DFT results

WC run on Sc2Zr6AsP3 [Amm2] finished: DOS near EF (about ±0.4 eV) = 0.616 states/eV per atom
r2SCAN+SOC run on anatase-type SnO2 [I41/amd], on the lattice of ZrO2 finished: me* = 0.21 mₑ [experimental value: unstrained SnO2 (P42/mnm): electron mass 0.3 m_e (density-of-states)]
rVV10 run on C6H6N2O4Se [Cc] finished: me* = 4.46 mₑ
HSEsol run on NiBiNO [P4/nmm], at 3 GPa finished: DOS near EF (about ±0.2 eV) = 0.112 states/eV per atom
PET-OMAD-S (machine-learned potential) run on LaSc6GaN8 [C2/m] finished: incompressibility = 181 GPa
MACE-MPA-0 (machine-learned potential) run on CsLiLaRuO6 [F-43m] (remark: without LO-TO splitting) finished: highest optical phonon frequency at Γ = 721 cm^-1
r2SCAN run on HfCuGa [Pnma] finished: reflectivity R(λ = 589 nm) = 41.62 %, refractive index at 589 nm = 2.638, k (589 nm) = 2.200, refractive index at 193 nm = 1.917, k (193 nm) = 2.418
r2SCAN run on NiPd7B4 [Cm], uniaxial [001] strain of -1.6% finished: average volume per atom = 12 Å³/atom